{"formula": "Al6Ni3Cu", "sg": "Amm2", "xc": "HSE06", "remark": "doubtful: the cell and its end members may not have kept one structure", "energy of mixing from Ni2Al3 and Cu2Al3 in the I4/mmm structure [meV/atom]": 2.962}